Simulation summary

compound  case  functional  remark  hole mass (harmonic mean over directions) [m_e]
hexagonal boron nitride  +3% uniaxial deformation along [0001]  LDA  doubtful  0.987